Crystal & Symmetry & Theory & Result & experiment \\
\hline
cobalt orthosilicate & Imma & r2SCAN+U & hydrostatic pressure coefficient of the energy gap -11.4 meV/GPa; calculated bandgap volume deformation potential αV 2.17 eV; calculated volume deformation potential of the minimum direct band gap 2.23 eV; slope of ln(magnetic moment) vs. ln(volume) 0.05; bulk modulus (K) 190 GPa & Co2SiO4 (phase not stated): bulk modulus = 148.2 GPa (300 K, adiabatic, isotropic average) \\
BaSrSiS₄ & P2₁/m & r2SCAN+rVV10 & me* (7° from c*) 0.57 mₑ; effective mass of electrons at an angle of 7° to the crystallographic a axis 1.9 mₑ; effective mass of electrons along the crystallographic b axis 2.1 mₑ & - \\
ScCoSn & P6̄2m & r2SCAN meta-GGA & n(Sn 5p) per atom summed over filled states 3.1; mean energy of the filled tin 5p states measured from the Fermi level -3.10 eV & - \\
Cr₂GeN & R3̄m & r2SCAN meta-GGA & largest sphere-integrated spin magnetic moment 2.32 μ_B & - \\